Calculated properties

At the r²SCAN level, Y8Ge5P (I-4) shows an absorption of a small sphere in water (400 to 700 nm) of 16 μm²/μm³ and an absorption of a small sphere in water (700 to 1350 nm) of 4.8 μm²/μm³.

According to r²SCAN, CaLaB5O10 (P21/c) has a mean Bader charge (Ca) of 1.63 e, a mean Bader charge (La) of 2.29 e, a mean Bader charge (B) of 2.43 e and a mean Bader charge (O) of -1.61 e.

At the r²SCAN level, Mg6Sn2N (Fm-3m) shows a mean Bader charge (Mg) of 1.49 e, a mean Bader charge (Sn) of -3.17 e and a mean Bader charge (N) of -2.57 e.

According to r²SCAN, Zr2CuAl (P4/mmm) has a field gradient Vzz (Zr) of 0.20 ×10²¹ V/m², a field gradient's asymmetry (Zr) of 0.00, a quadrupole coupling size (Zr) of 0.837 MHz, a highest NQR line (Zr) of 0.251 MHz, a field gradient Vzz (Cu) of -0.43 ×10²¹ V/m² and a field gradient's asymmetry (Cu) of 0.00.

At the r²SCAN level, Ba6La2Al4O15 (P2/c) shows a nearest neighbours (Al–O) of 1.74 Å, a nearest neighbours (La–O) of 2.35 Å and a nearest neighbours (Ba–O) of 2.50 Å.

According to r²SCAN, ScFe2Ge2 (Pbcm) has a formation energy of -0.37 eV/atom.

According to r2SCAN+rVV10, Sn5Te6 (C2/m) has a resistivity times mean free path along worst axis of 34.3 ×10⁻¹⁶ Ω m².

According to r²SCAN, TiNiIrZn (F-43m) has a colour CIELAB (L*) of 75, a colour CIELAB (a*) of 0.00, a colour CIELAB (b*) of -1 and a colour CIELAB (C*) of 1.

According to r²SCAN, Ta6MnSn2 (P-62m) has a plasma frequency of 3.06 eV, a rms Fermi velocity of 3.40 ×10⁵ m/s, a resistivity times mean free path of 18.8 ×10⁻¹⁶ Ω m², a lowest plasma frequency of 2.40 eV, a highest plasma frequency of 4.08 eV and a resistivity times mean free path along best axis of 10.4 ×10⁻¹⁶ Ω m².

According to r²SCAN, BaMgAu2Al2 (P-3m1) has a colour CIELAB (L*) of 76, a colour CIELAB (a*) of 4, a colour CIELAB (b*) of -2 and a colour CIELAB (C*) of 4.

According to HSE, Y3SbAs2 (P-3m1) has a calculated band gap with spin-orbit coupling of 0.00 eV.

According to r2SCAN shifted to the HSE06 gap, La2P3N7 (C2/c) has an onset of direct absorption at 1 per μm of 4.26 eV, a calculated onset above band gap of 0.29 eV, an onset of direct absorption at 10 per μm of 4.79 eV, a direct absorption at 589 nm of 0.00 per μm and an efficiency of an ideal solar cell 0.5 μm thick by direct absorption of 0.0 %.

According to r²SCAN, Pt2AuSn6 (P-31m) has a formation energy of -0.26 eV/atom.

According to r2SCAN+rVV10, Cs4CuAuP2 (C2/m) has a hole mass (along b) of 0.82 m_e, a hole mass (at 4° from c) of 1.0 m_e and a hole mass (at 4° from the normal to the bc plane) of 4.5 m_e.

According to HSE, KEuO2 (P63/mmc) has a calculated least direct gap of 3.59 eV.

At the r2SCAN+rVV10 level, Ba3AlP3 (P21/c) shows an electron mass (at 2° from [101]) of 0.55 m_e, an electron mass (along b) of 0.76 m_e and an electron mass (at 18° from [10−1]) of 1.6 m_e.

According to r2SCAN+U, CoFe2(PO4)3 (R-3c) has an electron mass (in the ab plane) of 24 m_e and an electron mass (along c) of 9.3 m_e.

At the r²SCAN level, K2Cd(O2)(SeO4)2 (P-1) shows a hole mass (at 17° from [110]) of 5.9 m_e, a hole mass (at 20° from [1−10]) of 7.5 m_e and a hole mass (at 2° from c) of 23 m_e.

According to r²SCAN, Ca2Co4Ge3P (P4mm) has a resistivity times mean free path along worst axis of 17.0 ×10⁻¹⁶ Ω m² and a spin polarisation of current of 10 %.

According to r2SCAN+rVV10, CsNaBi (P-1) has an energy above hull of 50 meV/atom, a cohesive energy of 1.96 eV/atom, a density of 4.78 g/cm³ and a formation energy with spin-orbit coupling of -0.477 eV/atom.

According to r²SCAN, TaV2Ge6 (C222) has a shear modulus of 113 GPa, a Young's modulus of 271 GPa, a Poisson ratio of 0.20, a density of 8.82 g/cm³, a hydrostatic bulk modulus of 149 GPa and a universal anisotropy index of 0.04.

According to r²SCAN, Li2GeTeO6 (R3) has an energy above hull of 0.0 meV/atom, a cohesive energy of 4.38 eV/atom, a density of 4.96 g/cm³ and a formation energy with spin-orbit coupling of -1.733 eV/atom.

At the r²SCAN level, MgPtIn (P-62m) shows a nearest neighbours (Mg–Pt) of 2.66 Å and a nearest neighbours (Pt–In) of 2.83 Å.

According to r²SCAN, Ca3Ag4Zn2 (C2/m) has a mean Bader basin volume (Ca) of 14.9 Å³, a mean Bader basin volume (Ag) of 29.0 Å³ and a mean Bader basin volume (Zn) of 21.7 Å³.